We ran DFT-PBEsol on Re1 Ta2 Tc1 (space group Fm-3m) and found that its 300 K resistivity of 8-nm-wide square nanowires calculated with spin-orbit interaction is 23.2 micro-ohm cm. We ran DFT-PBEsol on Ir2P (space group Fm-3m) and found that its 300 K resistivity of 8-nm-wide square nanowires calculated with spin-orbit interaction is 16.7 micro-ohm cm.